| formula | space group | theory | remark | result |
|---|---|---|---|---|
| CdHg5Te6 | C2 | LDA | - | hole conductivity effective mass (directional harmonic mean) 0.800 m_0; Hill-averaged shear modulus G_H 17.70 GPa; Hill-averaged Young's modulus 45.53 GPa |
| ordered ZnS0.5Se0.5 | P-4m2 | PBE | doubtful: it includes the strain energy of another functional's geometry | enthalpy of formation -0.7 eV atom⁻¹ |